At the TASK level, interstitial H near the a-Al2O3/a-InGaZn4O7 interface (1.5 Å from interface 2 in a-Al2O3, bonded to 1 O for q = +1 and to 2 Al for q = -1) (remark: one site in one model; a metastable level in HSE06; the same calculation in HSE06 missed its lab check) shows an Et − Ev (0/-1), a-InGaZn4O7 of 0.38 eV.

At the TASK level, a-HfO2/a-InGaZn4O7 interface with a nearby oxygen vacancy (2.0 Å deep in the a-InGaZn4O7 layer measured from interface 2, bonded to 1 Ga, 1 In and 2 Zn) (remark: one site in one model; the glass itself may hold the carrier; the defect moves or rebonds away from this site; includes a wider rearrangement of the stack; a lower structure may be missing; the same calculation in HSE06 missed its lab check) shows an Et − Ev (+2/0), a-InGaZn4O7 of 1.86 eV.